F at the Σ11 (113)[1-10] STGB in fcc Cu (1.18 solute atoms per nm²) was studied in PBEsol (remark: the same calculation in r2SCAN missed its lab check), where its solute segregation energy from its most stable site in bulk Cu to the most favourable segregation site (negative for exothermic segregation) equals -0.43 eV.